Computed values

a-In₂O₃, reaction In-O + CH3OH → In-OCH3 + H-O of one molecule with one In-O bond, bond selected as typical, In–O distance 2.05 Å, first shell of 6 O for the attacked In and 3 In for the leaving O, In–O–In angles involving the bond 102°, 130°; r2SCAN on r2SCAN+rVV10 geometries (remark: the same calculation in r2SCAN+rVV10 missed its lab check on reaction energies; a learned potential made the glass; other bonds change too; the search is unsure in glasses with a metal; the molecule falls apart with no barrier; the attacked bond doesn't fully break; includes a lasting rearrangement of the glass); reaction energy relative to the gas-phase molecule and the pristine glass (negative = exothermic) 3.58 eV
reaction Si(CH3)2(OC(CF3)(CHC(CF3)(O)))* → hfac* + Si(CH3)2* on Cu(111), hfac: hexafluoroacetylacetonate; r2SCAN+rVV10//rev-vdW-DF2 (remark: not checked against measurements); reaction energy E_rxn, non-interacting separate adsorbates 0.77 eV
loss of one H atom from adsorbed CHCNH to the Co/Si-terminated CoSi₂(110) surface, leaving CHCN* and H*; optB88-vdW//rev-vdW-DF2 (remark: not checked against measurements); reaction energy E_rxn, non-interacting separate adsorbates 0.00 eV
the reaction Ti(NH2)Cp2* + H* → Ti(NH2)(Cp)* + CpH* on N/Ti-terminated TiN(100); RPBE//rev-vdW-DF2 (remark: this method puts whole depositions too far uphill); reaction energy E_rxn, non-interacting separate adsorbates -0.11 eV
C₂H₅* → CH₃* + CH₂* on D0₂₃ ZrAl₃(110) (Al-terminated); RPBE//rev-vdW-DF2 (remark: not checked against measurements); reaction energy E_rxn, non-interacting separate adsorbates -0.27 eV
Si₃₂P₄O₇₄ model of phosphosilicate glass with one phosphorus atom per eight silicon atoms, reaction P-O + H2S → P-SH + H-O of one molecule with one P-O bond, one 1.59 Å site chosen for low transition-state and product energies, attacked P having 4 O nearest neighbours, leaving O having 1 P and 1 Si, at an angle of 136° to the bond; r2SCAN on r2SCAN+rVV10 geometries (remark: the same calculation in r2SCAN+rVV10 missed its lab check on reaction energies; the glass is a bond-switching model); reaction energy relative to the gas-phase molecule and the pristine glass (negative = exothermic) 0.14 eV
SiBr₃Cl* → SiBr₂Cl* + Br* on the Si-terminated (101̄1) surface of hexagonal MoSi₂; optB88-vdW//rev-vdW-DF2 (remark: not checked against measurements; the surface itself rearranges); reaction energy E_rxn, non-interacting separate adsorbates -0.98 eV
wurtzite ZnO(101̄0), hydroxylated with 3.0 nm⁻² terminal OH, 3.0 nm⁻² bridging OH and 3.0 nm⁻² H₂O, reaction O-H* + AlCl3 → O-AlCl2* + HCl (first ligand exchange), surface cell area 1.34 nm²; r2SCAN+rVV10 (remark: not checked against measurements); reaction energy ΔE, separated reactants → separated products, at the most favorable site found -1.93 eV
the reaction Ti(N(CH3)2)4* → Ti(CH3NCH2)(N(CH3)2)3* + H* on Si/Ti-terminated Ti5Si3(0001); r2SCAN+rVV10//rev-vdW-DF2 (remark: this method puts whole depositions too far uphill; run without spin, with rev-vdW-DF2's change with spin added; the program warned about an electronic state); reaction energy E_rxn, non-interacting separate adsorbates -1.13 eV
reaction CH₃C* → CH₃* + C* on Si-terminated HfSi(210) (axes b < c < a); RPBE//rev-vdW-DF2 (remark: not checked against measurements; the surface itself rearranges); reaction energy E_rxn, non-interacting separate adsorbates 1.19 eV
reaction Al(C2H5)(EtCp)* → Al(EtCp)* + C2H5* on Al-terminated NiAl(100); RPBE//rev-vdW-DF2 (remark: this method puts whole depositions too far uphill; an adsorbate's ring lies on the surface, and has nearly left its metal); reaction energy E_rxn, non-interacting separate adsorbates -0.24 eV
the reaction CH3CH(CH3)NCHCH3* → CH3CH(CH3)NCCH3* + H* on Al/Cu-terminated θ-CuAl2(101); r2SCAN+rVV10//rev-vdW-DF2 (remark: not checked against measurements); reaction energy E_rxn, non-interacting separate adsorbates -0.14 eV
Ir(100) surface reaction between an adsorbed hfac ligand and N₂H₄* that produces H(hfac)* and NH₂NH*, Hhfac: hexafluoroacetylacetone (enol), hfac: hexafluoroacetylacetonate; rev-vdW-DF2 (remark: not checked against measurements); reaction energy E_rxn, non-interacting separate adsorbates -0.25 eV
surface reaction SiH₂I₂* → SiH₂I* + I* over CoSi(100) (Co/Si termination) at an acac coverage of 2.6 per nm², 1.56 nm² cell, acac: acetylacetonate; rev-vdW-DF2 (remark: not checked against measurements; it may split as it lands; the layer rearranges into a higher form than its reference, and a lower one may exist); reaction energy E_rxn, non-interacting separate adsorbates -0.01 eV
the reaction CH3CH2I* → CH2CH2I* + H* on Rh(111) precovered with 3.0 PF3 per nm², 1.01 nm² cell; rev-vdW-DF2 (remark: not checked against measurements; an adsorbed state may be short-lived); reaction energy E_rxn, non-interacting separate adsorbates 0.36 eV
Ge(110), with one H on each top Ge atom, etch step (*Ge)(*GeH)GeCl2 + HCl(g) → (*Ge)GeCl3 + *GeH2 (HCl breaking the Ge-Ge chain bond; once the site has reacted with 1 HCl), 1.36 nm² cell; rev-vdW-DF2//r2SCAN+rVV10 (remark: not checked against measurements; other bonds change too); energy change on forming the product from the separated reactants -0.18 eV